Simulation summary

[PBE0-D3(BJ)//ωB97X-D3(BJ)] the gas-phase ligand exchange TiF4 + SiH3N(CH3)2 → Ti(N(CH3)2)F3 + SiH3F (remark: not checked against measurements): ΔH_rxn at 298 K = -6.8 kJ/mol
[r2SCAN+rVV10] antipolar Pbca phase of ZrO2 with Sc substituted on 6.25% of the cation sites and 1.56% of the O sites vacant for charge compensation, epitaxially strained to the (111) plane of the polar phase at 0% biaxial strain, in its own lowest-energy orientation, single Zr30Sc2O63 SQS: average Bader charge per Sc atom = 2.12 e, average Bader charge per Zr atom = 2.69 e, average Bader charge per O atom = -1.35 e